Computed values

At the PBE0-D3(BJ)//ωB97X-D3(BJ) level, the gas-phase ligand exchange Rh(MeCp)(chd) + AlCl3 → Rh(chd)Cl + Al(MeCp)Cl2 (chd: 1,3-cyclohexadiene) (remark: not checked against measurements) shows a heat of reaction ΔH at 298 K of 128.2 kJ/mol.